DFT results

Calculations on Sc2NiAl4Ge2 (001) [I4/mmm] (9.3 Å thick) with GGA-PBEsol yield a work function of 3.34 eV. With BLYP, we obtain for a (110) film of Ti3W2Zn (about 9 Å thick, with V for the outermost Ti) a work function of 3.88 eV. Calculations on Ta2Cr (001) [I4/mmm] (9.7 Å thick) with GGA-PBEsol yield a work function of 4.23 eV. Calculations on MgLaZnIn2 (100) [I-4m2] (9.0 Å thick) with MS0 yield a work function of 3.23 eV.